DFT results

With r2SCAN, we obtain for CrGeAl2 [I4/mmm] (at 10 GPa) a calculated electronic band gap of 0.0 eV.